DFT results

Compound  Case  Theory  Remark  Result
a free-standing (111) film of 10 cation layers cut from polar orthorhombic (Pca21) HfO2  polar axis c, bare  r²SCAN+rVV10  not checked against measurements  average bond length of 2-fold coordinated O at the positive polar surface 2.04 Å; avg. Bader charge of O (CN = 2, +P surface) -1.31 e; average bond length of 3-fold coordinated O at the positive polar surface 2.14 Å; avg. Bader charge of O (CN = 3, +P surface) -1.34 e; average bond length of 4-fold coordinated O at the positive polar surface 2.17 Å; avg. Bader charge of O (CN = 4, +P surface) -1.34 e
isolated slab with 6 metal-atom layers built from bulk P42/nmc Hf0.5Zr0.5O2 in the (001) orientation  indices based on a 3.6 × 3.6 × 5.2 Å unit cell, alternating Hf/Zr layers, 1 substitution(s) of 2 Cl for one O per 26 Å² on each side  r²SCAN+rVV10  not checked against measurements; it may have no barrier to the lower form; only metastable  ⟨M–O⟩ bond length of 2-coordinated surface O atoms 1.88 Å; average Bader charge on surface O atoms bonded to 2 cations -1.12 e